Simulation summary

With QSGW, we obtain for TlLaO3 (Pnma) a smallest direct gap from quasiparticle self-consistent GW of 2.84 eV.
With QSGW, we obtain for PdSiS₃ (Pbam) a smallest direct gap from quasiparticle self-consistent GW of 3.22 eV.